Within PET-MAD (a learned potential), H hopping along Si⁰-Si³⁺-CH2(for O) at a Si(110)/SiO2 interface, model H (entry 52: Si-Si 2.31 Å, Si-O-Si 146°) is found to have a total-energy change for the migration step of 0.367 eV and an activation barrier Ea for the diffusion jump of 1.45 eV.
H hopping along P(for O)-Si⁴⁺-O in amorphous SiO2, model E (around 31: Si-O-Si 120° and 120°) was studied in PET-MAD (a learned potential), where its total-energy change for the migration step equals 1.81 eV and its activation barrier Ea for the diffusion jump equals 2.06 eV.
the B jump across Si(II)-O-Si(IV) bridge no. 21 (bond angle 148°) in model A of the SiO2/Si(001) interface with total charge +1 was studied in HSE06 (VASP, on relaxed structures), where its total-energy change for the migration step equals 0.532 eV and its activation barrier Ea for the diffusion jump equals 1.84 eV.
the S jump across site 1 (∠Si–O–Si = 118°) along Si³⁺–O–Si⁴⁺ in model A of the Si(001)–SiO2 interface was studied in PET-MAD (a learned potential), where its total-energy change for the migration step equals 0.0977 eV and its activation barrier Ea for the diffusion jump equals 1.04 eV.
Within r²SCAN (VASP, on a learned potential's structure, spin orbit: False), Si hopping along Ge(for Si²⁺)-O-Si²⁺ at a Si(001)/SiO2 interface, model A (across 10: Si-O-Si 139°) is found to have a total-energy change for the migration step of 0.923 eV and an activation barrier Ea for the diffusion jump of 1.98 eV.
Within PET-MAD (a learned potential), the O-Sn-O migration pathway of Ge at the Si(110)–SiO2 boundary with Sn in place of Si⁴⁺ and -5.0% applied strain (structural model D, 140° and 144° Si-O-Si angles around site 20) is found to have a total-energy change for the migration step of -5.92 eV and an activation barrier Ea for the diffusion jump of 0.222 eV.
selenium diffusion via the O–Si⁴⁺–O path around site 21 (∠Si–O–Si = 150° and 141°) in model B of the +6.0%-strained Si(001)/SiO2 interface was studied in PET-MAD (a learned potential), where its total-energy change for the migration step equals -0.836 eV and its activation barrier Ea for the diffusion jump equals 0.989 eV.
the Ca diffusion step along O-Si⁴⁺-O in a-SiO2 (model A, site 1, θ(Si-O-Si) = 119°, 138°) was studied in HSE06, where its total-energy change for the migration step equals 0.0994 eV and its activation barrier Ea for the diffusion jump equals 0.0994 eV.
Within PET-MAD (a learned potential), O hopping along CH2(for O)-Ge(for Si⁴⁺)-CH2(for O) in amorphous SiO2, model B (around 1: Si-O-Si 117° and 130°) at -2.1% strain is found to have a total-energy change for the migration step of 0.207 eV and an activation barrier Ea for the diffusion jump of 4.19 eV.
Within HSE06 (VASP, on a learned potential's structure), the O hop at a thick Si(001)–SiO2 interface (model F, path Si²⁺-BH-Si⁴⁺, BH on the O site, across 25, θ(Si-O-Si) = 159°) is found to have a total-energy change for the migration step of -0.285 eV and an activation barrier Ea for the diffusion jump of 2.77 eV.
N hop along O-Si(IV)-S (S on the O site, SiO2/Si(111) interface, model A, around site 1, θ(Si-O-Si) = 117° and 117°) was studied in PET-MAD (a learned potential), where its total-energy change for the migration step equals -2.20 eV and its activation barrier Ea for the diffusion jump equals 0.938 eV.
the Be atom diffusing along Si⁰–Si²⁺–O at the interface of SiO2 with (001)-oriented Si (model A, entry no. 30, Si–Si length 2.39 Å, Si–O–Si angle 141°) was studied in r²SCAN (CP2K, relaxed), where its total-energy change for the migration step equals -1.76 eV and its activation barrier Ea for the diffusion jump equals 0.199 eV.
Within PET-MAD (a learned potential), S hopping along O-Si⁴⁺-CH2(for O) in amorphous SiO2 with an oxygen vacancy (around 128: Si-O-Si 166° and 131°) is found to have a total-energy change for the migration step of -2.16 eV and an activation barrier Ea for the diffusion jump of 1.73 eV.
Ge hopping along O-Si⁴⁺-O in amorphous SiO2, model G (around 77: Si-O-Si 133° and 142°) was studied in HSE06 (VASP, on a learned potential's structure), where its total-energy change for the migration step equals 0.254 eV and its activation barrier Ea for the diffusion jump equals 1.90 eV.
the O jump along Si(0)–Si(II)–CH2 (one O replaced by CH2) in model A of the interface between Si(001) and SiO2 (case 12, Si–Si distance 2.33 Å, Si–O–Si angle 138°) was studied in HSE06 (CP2K, on a learned potential's structure), where its total-energy change for the migration step equals 1.52 eV and its activation barrier Ea for the diffusion jump equals 3.23 eV.
the O–Si(IV)–O pathway for silicon migration at the interface between (110) silicon and SiO2 at a strain of +3.2% (model A, around site 8, 129° and 153° Si–O–Si angles) was studied in r²SCAN (VASP, relaxed), where its total-energy change for the migration step equals -0.413 eV and its activation barrier Ea for the diffusion jump equals 0.539 eV.
the Si⁰–Si¹⁺–PH diffusion pathway of S, with PH on the O site, in Si(111)/SiO2 interface model E (entry 20: Si–Si distance 2.30 Å, Si–O–Si angle 127°) was studied in PET-MAD (a learned potential), where its total-energy change for the migration step equals -0.129 eV and its activation barrier Ea for the diffusion jump equals 1.35 eV.
Within PET-MAD (a learned potential), B hopping along Si³⁺-NH(for O)-Si⁴⁺ at a thick rough Si(001)/SiO2 interface, model C (across 12: Si-O-Si 135°) with charge +1 is found to have a total-energy change for the migration step of -1.47 eV and an activation barrier Ea for the diffusion jump of 0.768 eV.
Within PET-MAD (a learned potential), H hopping along O-Al(for Si⁴⁺)-O in amorphous SiO2, model C (around 60: Si-O-Si 131° and 129°) is found to have a total-energy change for the migration step of -0.0906 eV and an activation barrier Ea for the diffusion jump of 1.75 eV.
C migration along the NH–Ge–NH path (each NH replacing O, Ge replacing Si⁴⁺) at the Si(001)/SiO2 interface under -2.0% strain (model A, around site 4, Si–O–Si angles of 126° and 162°) was studied in PET-MAD (a learned potential), where its total-energy change for the migration step equals 1.40 eV and its activation barrier Ea for the diffusion jump equals 2.17 eV.
the Si(0)→Si(2+)→O diffusion step of O (Si(001)/SiO2 interface, model A, entry 30, r(Si-Si) = 2.39 Å, θ(Si-O-Si) = 141°, ε = +3.0%) was studied in HSE06, where its total-energy change for the migration step equals 5.03 eV and its activation barrier Ea for the diffusion jump equals 5.49 eV.
B hopping along Si²⁺-O-Ge(for Si⁴⁺) at a Si(001)/SiO2 interface, model B (across 21: Si-O-Si 150°) at -1.2% strain was studied in HSE06, where its total-energy change for the migration step equals -0.416 eV and its activation barrier Ea for the diffusion jump equals 0 eV.
Within PET-MAD (a learned potential), Na migration in the +1 charge state along O-Si⁴⁺-O at the Si(001)/SiO2 interface under +3.0% strain (model B, around site 15, Si-O-Si angles 143° and 135°) is found to have a total-energy change for the migration step of 0.0582 eV and an activation barrier Ea for the diffusion jump of 0.47 eV.
C migrating along the Si⁰–Si³⁺–O path at the Si(111)/SiO2 interface (model A, entry 55, Si–Si distance 2.34 Å, Si–O–Si angle 143°) under -8.0% strain was studied in PET-MAD (a learned potential), where its total-energy change for the migration step equals 3.37 eV and its activation barrier Ea for the diffusion jump equals 4.18 eV.
Within PET-MAD (a learned potential), silicon migration across the C–O–Si⁴⁺ bridge (no. 1, carbon in place of Si³⁺, Si–O–Si = 125°) in model A of the (110) silicon/SiO2 interface strained by -0.1% is found to have a total-energy change for the migration step of 1.78 eV and an activation barrier Ea for the diffusion jump of 1.86 eV.
Within HSE06 (CP2K, on a learned potential's structure), As hopping along Si⁰-Sn(for Si²⁺)-O at a Si(001)/SiO2 interface, model A (entry 32: Si-Si 2.36 Å, Si-O-Si 142°) is found to have a total-energy change for the migration step of 1.25 eV and an activation barrier Ea for the diffusion jump of 2.09 eV.
Within PET-MAD (a learned potential), the Si(0)-Si(+2)-NH diffusion step of C at the (001)-oriented Si/SiO2 interface (NH instead of O, structural model A, entry no. 47, 2.36 Å Si-Si bond, 147° Si-O-Si angle) is found to have a total-energy change for the migration step of 1.47 eV and an activation barrier Ea for the diffusion jump of 2.68 eV.
Al hopping along Si⁰-Si²⁺-O at a rough Si(001)/SiO2 interface (entry 8: Si-Si 2.30 Å, Si-O-Si 132°) with charge +2 was studied in r²SCAN (CP2K, on a learned potential's structure), where its total-energy change for the migration step equals -0.420 eV and its activation barrier Ea for the diffusion jump equals 1.16 eV.
Within HSE06 (VASP, on relaxed structures), Si hopping along N(for Si³⁺)-O-Si⁴⁺ at a Si(110)/SiO2 interface, model A (across 1: Si-O-Si 125°) at -0.1% strain is found to have a total-energy change for the migration step of 4.12 eV and an activation barrier Ea for the diffusion jump of 4.12 eV.
Within r²SCAN (VASP, on a learned potential's structure), Si hopping along Si⁰-C(for Si¹⁺)-CH2(for O) at a Si(110)/SiO2 interface, model A (entry 46: Si-Si 2.36 Å, Si-O-Si 146°) at +1.4% strain is found to have a total-energy change for the migration step of -1.32 eV and an activation barrier Ea for the diffusion jump of 0.6 eV.
B hopping along Si²⁺-N(for O)-Si⁴⁺ at a Si(001)/SiO2 interface, model A (across 21: Si-O-Si 148°) at +5.0% strain was studied in PET-MAD (a learned potential), where its total-energy change for the migration step equals 0.523 eV and its activation barrier Ea for the diffusion jump equals 2.15 eV.
a-SiO2 model B with Cu hopping by the O-Si(IV)-O route around site 70 (Si-O-Si = 132° and 141°, charge q = +1) was studied in PET-MAD (a learned potential), where its total-energy change for the migration step equals -2.97 eV and its activation barrier Ea for the diffusion jump equals 0.0961 eV.